Q: What does PBEsol give for K2LiRhH6 in Fm-3m?
A: The density ρ is 2.776 g/cm³, the mean NN distance is 1.945 Å, the lattice constant a is 7.744 Å and the mean K–neighbor distance (12 nearest neighbors) is 2.750 Å.

Task: estimate the PBEsol result for MnFe5Pt2Ni8 in P1.
Answer: density ρ 10.84 g/cm³, mean NN distance 2.469 Å, lattice constant a 4.390 Å, unit cell dimension b 6.678 Å, lattice constant c 6.698 Å and mean Fe–neighbor distance (12 nearest neighbors) 2.515 Å

Q: What does PBEsol give for SnGe5Se3Te2S in Cm?
A: The density ρ is 5.900 g/cm³, the mean NN distance is 2.681 Å, the lattice constant a is 13.72 Å, the unit cell dimension b is 4.021 Å, the lattice constant c is 11.50 Å and the lattice angle β of the conventional cell is 116.8 °.

Q: What does HSE06 give for Sn2SiGe3Se12 in P1?
A: The density ρ is 4.498 g/cm³, the mean NN distance is 2.356 Å, the lattice constant a is 6.290 Å, the unit cell dimension b is 9.644 Å, the lattice constant c is 9.660 Å and the mean Ge–neighbor distance (4 nearest neighbors) is 2.368 Å.

Task: estimate the r2SCAN result for ordered Sn0.5Ge0.5Pb3 in P-42m.
Answer: density ρ 7.724 g/cm³, mean NN distance 2.863 Å, lattice constant a 6.723 Å, lattice constant c 6.825 Å and mean Pb–neighbor distance (4 nearest neighbors) 2.948 Å

Task: estimate the PBEsol result for CrMoFe in Cmmm.
Answer: density ρ 9.042 g/cm³, mean NN distance 2.513 Å, lattice constant a 4.047 Å, unit cell dimension b 12.36 Å, lattice constant c 2.993 Å and mean Cr–neighbor distance (8 nearest neighbors) 2.541 Å

Task: estimate the r2SCAN result for Ca2CoWO6 in Fm-3m.
Answer: density ρ 5.887 g/cm³, mean NN distance 2.087 Å, lattice constant a 7.790 Å and mean Ca–neighbor distance (12 nearest neighbors) 2.754 Å

Q: What does PBEsol give for Zn3Tl2Se6 in R3?
A: The density ρ is 6.426 g/cm³, the mean NN distance is 2.480 Å, the lattice constant a is 6.949 Å, the lattice constant c is 20.00 Å and the mean Tl–neighbor distance (4 nearest neighbors) is 2.666 Å.

Q: What does rVV10 give for Au3Te6Br2Cl in P1?
A: The density ρ is 7.005 g/cm³, the mean NN distance is 2.797 Å, the lattice constant a is 6.351 Å, the unit cell dimension b is 7.154 Å, the lattice constant c is 8.889 Å and the average nearest-neighbor distance for chlorine atoms is 2.864 Å.

Task: estimate the r2SCAN result for Hf6AlInP2 in Amm2.
Answer: density ρ 10.47 g/cm³, mean NN distance 2.575 Å, lattice constant a 9.616 Å, unit cell dimension b 3.577 Å, lattice constant c 11.75 Å and mean Al–neighbor distance (8 nearest neighbors) 2.905 Å

Task: estimate the PBEsol result for In4TiVF2Cl8 in I4/mmm.
Answer: density ρ 3.606 g/cm³, mean NN distance 2.476 Å, lattice constant a 10.21 Å, lattice constant c 7.776 Å, mean Ti–neighbor distance (2 nearest neighbors) 1.907 Å and mean V–neighbor distance (2 nearest neighbors) 1.981 Å

Q: What does HSE06 give for Ga5ScN6 in C2/m?
A: The density ρ is 6.796 g/cm³, the mean NN distance is 2.076 Å, the lattice constant a is 5.217 Å, the unit cell dimension b is 9.076 Å, the lattice constant c is 5.216 Å and the lattice angle β of the conventional cell is 109.1 °.

Task: estimate the r2SCAN result for YbScBi4O8I2 in I4/mmm.
Answer: density ρ 8.194 g/cm³, mean NN distance 2.400 Å, lattice constant a 5.463 Å, lattice constant c 19.50 Å, mean Yb–neighbor distance (8 nearest neighbors) 2.382 Å and mean Sc–neighbor distance (8 nearest neighbors) 2.288 Å

Task: estimate the HSE06 result for Y2Ga3ScN6 in C2.
Answer: density ρ 6.202 g/cm³, mean NN distance 2.153 Å, lattice constant a 5.567 Å, unit cell dimension b 9.548 Å, lattice constant c 5.532 Å and lattice angle β of the conventional cell 110.0 °

Task: estimate the HSE06 result for Ga2SiGeO6 in P31m.
Answer: density ρ 4.645 g/cm³, mean NN distance 1.766 Å, lattice constant a 4.908 Å, lattice constant c 5.759 Å, mean Ge–neighbor distance (3 nearest neighbors) 1.800 Å and mean Si–neighbor distance (3 nearest neighbors) 1.643 Å

Task: estimate the HSE06 result for MgZn3Cd2S2Se4 in Cm.
Answer: density ρ 4.699 g/cm³, mean NN distance 2.459 Å, lattice constant a 21.40 Å, unit cell dimension b 4.073 Å, lattice constant c 6.691 Å and lattice angle β of the conventional cell 90.11 °

Q: What does r2SCAN give for MoWPt4Ni3 in Cm?
A: The density ρ is 16.68 g/cm³, the mean NN distance is 2.597 Å, the lattice constant a is 8.611 Å, the unit cell dimension b is 3.786 Å, the lattice constant c is 7.990 Å and the lattice angle β of the conventional cell is 109.1 °.

Task: estimate the PBEsol result for KRbNaIrBr6 in Cm.
Answer: density ρ 4.198 g/cm³, mean NN distance 2.714 Å, mean Rb–neighbor distance (9 nearest neighbors) 3.586 Å and mean K–neighbor distance (9 nearest neighbors) 3.551 Å

Q: What does HSE06 give for Hg2Mg3ZnSSe5 in Cm?
A: The density ρ is 5.111 g/cm³, the mean NN distance is 2.517 Å, the lattice constant a is 13.93 Å, the unit cell dimension b is 4.205 Å, the lattice constant c is 11.85 Å and the lattice angle β of the conventional cell is 115.3 °.

Task: estimate the r2SCAN result for Pt6Ag3AuCu4 in P1.
Answer: density ρ 15.58 g/cm³, mean NN distance 2.643 Å, lattice constant a 4.862 Å, unit cell dimension b 7.137 Å, lattice constant c 7.138 Å and mean Ag–neighbor distance (12 nearest neighbors) 2.787 Å

Task: estimate the r²SCAN+rVV10 result for SnSeCNF in Pnma.
Answer: density ρ 3.950 g/cm³, mean NN distance 1.719 Å, lattice constant a 7.709 Å, unit cell dimension b 4.308 Å, lattice constant c 12.29 Å and average nearest-neighbor distance for selenium atoms 1.775 Å

Q: What does HSE06 give for Ca3HfTi2Ir3Ga3 in Imm2?
A: The density ρ is 9.654 g/cm³, the mean NN distance is 2.766 Å, the lattice constant a is 4.579 Å, the unit cell dimension b is 13.70 Å, the lattice constant c is 6.473 Å and the mean Ti–neighbor distance (8 nearest neighbors) is 2.777 Å.

Q: What does HSE06 give for Ba3La2Y2O9 in R3?
A: The density ρ is 5.743 g/cm³, the mean NN distance is 2.358 Å, the lattice constant a is 6.193 Å, the lattice constant c is 26.42 Å, the mean Y–neighbor distance (6 nearest neighbors) is 2.284 Å and the mean La–neighbor distance (6 nearest neighbors) is 2.437 Å.

Task: estimate the PBEsol result for CoNiCu6Al4 in C2/m.
Answer: density ρ 6.770 g/cm³, mean NN distance 2.533 Å, lattice constant a 24.91 Å, unit cell dimension b 2.640 Å, lattice constant c 4.603 Å and lattice angle β of the conventional cell 100.5 °

Task: estimate the HSE06 result for K2In2I5Br in P1.
Answer: density ρ 3.823 g/cm³, mean NN distance 3.025 Å, lattice constant a 8.304 Å, unit cell dimension b 8.427 Å, lattice constant c 8.623 Å and mean I–neighbor distance (4 nearest neighbors) 3.396 Å

Q: What does PBEsol give for Mg8Pd2Ag4SnSi in C2/m?
A: The density ρ is 5.786 g/cm³, the mean NN distance is 2.751 Å, the lattice constant a is 15.55 Å, the unit cell dimension b is 4.625 Å, the lattice constant c is 7.983 Å and the lattice angle β of the conventional cell is 99.99 °.

Task: estimate the r2SCAN result for Sc4Nb4BiAs3 in Amm2.
Answer: density ρ 7.019 g/cm³, mean NN distance 2.798 Å, lattice constant a 5.597 Å, unit cell dimension b 5.598 Å, lattice constant c 14.88 Å and mean Bi–neighbor distance (9 nearest neighbors) 2.891 Å

Task: estimate the r2SCAN result for Sc6S2Se in C2/m.
Answer: density ρ 3.793 g/cm³, mean NN distance 2.650 Å, lattice constant a 11.77 Å, unit cell dimension b 3.572 Å, lattice constant c 8.601 Å and lattice angle β of the conventional cell 90.48 °

Task: estimate the r2SCAN result for Au2InAlTe4 in I-42m.
Answer: density ρ 6.854 g/cm³, mean NN distance 2.700 Å, lattice constant a 6.312 Å, lattice constant c 12.72 Å and mean Au–neighbor distance (4 nearest neighbors) 2.731 Å

Task: estimate the r2SCAN result for Pd9SnPb2 in P-3m1.
Answer: density ρ 12.38 g/cm³, mean NN distance 2.840 Å, lattice constant a 5.734 Å, lattice constant c 7.024 Å, mean Sn–neighbor distance (12 nearest neighbors) 2.848 Å and mean Pb–neighbor distance (12 nearest neighbors) 2.877 Å

Q: What does HSE06+D3 give for Li2H6SO3 in Amm2?
A: The density ρ is 1.550 g/cm³, the mean NN distance is 1.244 Å, the lattice constant a is 3.994 Å, the unit cell dimension b is 6.513 Å, the lattice constant c is 8.238 Å and the average nearest-neighbor distance for oxygen atoms is 0.992 Å.

Q: What does rev-vdW-DF2 give for TiCl2I in Cmcm?
A: The density ρ is 3.630 g/cm³, the mean NN distance is 2.501 Å, the lattice constant a is 10.91 Å, the unit cell dimension b is 7.047 Å, the lattice constant c is 5.847 Å and the mean Cl–neighbor distance (2 nearest neighbors) is 2.411 Å.